Computed values

Formula & Symmetry & Functional & Calculated band gap E$_{g}$ [eV] \\
\hline
Ga$_{4}$O$_{3}$(AsO$_{4}$)$_{2}$ & P1, no. 1 & HSE06 hybrid DFT & 3.88 \\